Simulation summary

According to r2SCAN with HSE06 band edges, the point defect V_Sr in Sr3Co(CN)3 [P63/m, No. 176] (at the allowed chemical potentials that minimize its formation energy) (remark: further charges may be stable) has an E_form (E_F at midgap) of 2.25 eV.
According to r2SCAN with HSE06 band edges, O vacancy in Bi2Mg4O9 [P-3c1] (site 12g at 0.03 0.37 0.92, in equilibrium with the phases into which the crystal would decompose) (remark: further charges may be stable) has an E_form (E_F at midgap) of 1.39 eV.
At the r2SCAN with HSE06 band edges level, the point defect Ca_Mg in double perovskite Ca2MgWO6 (at the allowed chemical potentials that minimize its formation energy) (remark: further charges may be stable) shows an E_form (E_F at midgap) of 0.85 eV.
According to r2SCAN+rVV10 with HSE06 band edges, Zn on Mg's site in Mg2HgZnSe4 [I-42m] (in the growth that favours it most) has an E_form (E_F at midgap) of 0.00 eV.
According to r2SCAN with HSE06 band edges, O on Se's site in wurtzite BeSe [P63mc] (in the growth that favours it most) has an E_form (E_F at midgap) of 2.15 eV.
At the r2SCAN with HSE06 band edges level, the point defect V_O in YTa3O9 [P21/m, No. 11] (lattice site 2e (0.1, 0.25, 0.98), growth environment where the defect forms most readily) (remark: further charges may be stable; By its imaginary polar vibration the perfect crystal would distort at 0 K, and these numbers are for the undistorted form) shows an E_form (E_F at midgap) of -2.26 eV.
According to r2SCAN with HSE06 band edges, N on O's site in CsSm(CO3)2 [C2/c] (site 8f at 0.09 0.38 0.1, in the growth that favours it most) has an E_form (E_F at midgap) of 2.53 eV.
According to r2SCAN with HSE06 band edges, the point defect V_S in ordered AgBSe0.5S1.5 [C2, No. 5] (4c site (0.26, 0.22, 0.35), most favorable growth conditions for this defect) has an E_form (E_F at midgap) of 1.58 eV.